Calculated properties

AlInTe3 (space group No. 9) was studied in r2SCAN+rVV10, where its max. AOFM for longitudinal acoustic waves equals 153.66 10⁻¹⁵ s³/kg, its maximum Brillouin figure of merit n⁷p²/(ρv) equals 3876 10⁻⁹ m² s/kg, its mean refractive index change per unit pressure equals 53.60 10⁻³ per GPa and its largest stress-optical coefficient equals 45.93 per TPa. In2BeTe4 (space group No. 82) was studied in r2SCAN+rVV10, where its max. AOFM for longitudinal acoustic waves equals 83.10 10⁻¹⁵ s³/kg, its maximum Brillouin figure of merit n⁷p²/(ρv) equals 1963 10⁻⁹ m² s/kg, its mean refractive index change per unit pressure equals 28.61 10⁻³ per GPa and its largest stress-optical coefficient equals 56.62 per TPa. Ba5Sb2O2 (space group No. 123) was studied in r2SCAN+rVV10, where its max. AOFM for longitudinal acoustic waves equals 33.16 10⁻¹⁵ s³/kg, its maximum Brillouin figure of merit n⁷p²/(ρv) equals 1082 10⁻⁹ m² s/kg, its mean refractive index change per unit pressure equals 16.58 10⁻³ per GPa and its largest stress-optical coefficient equals 25.93 per TPa. ZnBi2O4 (space group No. 12) was studied in r2SCAN+rVV10, where its max. AOFM for longitudinal acoustic waves equals 48.16 10⁻¹⁵ s³/kg, its maximum Brillouin figure of merit n⁷p²/(ρv) equals 779 10⁻⁹ m² s/kg, its mean refractive index change per unit pressure equals 14.60 10⁻³ per GPa and its largest stress-optical coefficient equals 21.67 per TPa. Within r2SCAN+rVV10, SnLi2Se3 (space group No. 9) is found to have a max. AOFM for longitudinal acoustic waves of 37.40 10⁻¹⁵ s³/kg, a maximum Brillouin figure of merit n⁷p²/(ρv) of 465.7 10⁻⁹ m² s/kg, a mean refractive index change per unit pressure of 23.29 10⁻³ per GPa and a largest stress-optical coefficient of 25.5 per TPa. Within r2SCAN+rVV10, ScYO3 (space group No. 62) is found to have a max. AOFM for longitudinal acoustic waves of 0.24 10⁻¹⁵ s³/kg, a maximum Brillouin figure of merit n⁷p²/(ρv) of 31.0 10⁻⁹ m² s/kg, a mean refractive index change per unit pressure of 0.48 10⁻³ per GPa and a largest stress-optical coefficient of 3.79 per TPa. Within r2SCAN+rVV10, BaZrAs2O8 (space group No. 12) is found to have a max. AOFM for longitudinal acoustic waves of 9.87 10⁻¹⁵ s³/kg, a maximum Brillouin figure of merit n⁷p²/(ρv) of 185 10⁻⁹ m² s/kg, a mean refractive index change per unit pressure of 10.74 10⁻³ per GPa and a largest stress-optical coefficient of 11.18 per TPa. Within r2SCAN+rVV10, orthorhombic InS is found to have a max. AOFM for longitudinal acoustic waves of 398.57 10⁻¹⁵ s³/kg, a maximum Brillouin figure of merit n⁷p²/(ρv) of 5108 10⁻⁹ m² s/kg, a mean refractive index change per unit pressure of 88.63 10⁻³ per GPa and a largest stress-optical coefficient of 41.2 per TPa. Within r2SCAN+rVV10, BeSiP2 (space group No. 122) is found to have a max. AOFM for longitudinal acoustic waves of 3.04 10⁻¹⁵ s³/kg, a maximum Brillouin figure of merit n⁷p²/(ρv) of 324.7 10⁻⁹ m² s/kg, a mean refractive index change per unit pressure of 1.68 10⁻³ per GPa and a largest stress-optical coefficient of 13.9 per TPa. Li2GeS3 (space group No. 9) was studied in r2SCAN+rVV10, where its max. AOFM for longitudinal acoustic waves equals 13.42 10⁻¹⁵ s³/kg, its maximum Brillouin figure of merit n⁷p²/(ρv) equals 375.9 10⁻⁹ m² s/kg, its mean refractive index change per unit pressure equals 14.41 10⁻³ per GPa and its largest stress-optical coefficient equals 23.2 per TPa. Within r2SCAN+rVV10, wurtzite-stannite MgCu2SiSe4 is found to have a max. AOFM for longitudinal acoustic waves of 6.85 10⁻¹⁵ s³/kg, a maximum Brillouin figure of merit n⁷p²/(ρv) of 138.7 10⁻⁹ m² s/kg, a mean refractive index change per unit pressure of -0.32 10⁻³ per GPa and a largest stress-optical coefficient of 26.7 per TPa. Ag3AsS4 (space group Pmn21) was studied in r2SCAN+rVV10, where its max. AOFM for longitudinal acoustic waves equals 45.62 10⁻¹⁵ s³/kg, its maximum Brillouin figure of merit n⁷p²/(ρv) equals 1850 10⁻⁹ m² s/kg, its mean refractive index change per unit pressure equals 18.09 10⁻³ per GPa and its largest stress-optical coefficient equals 78.42 per TPa.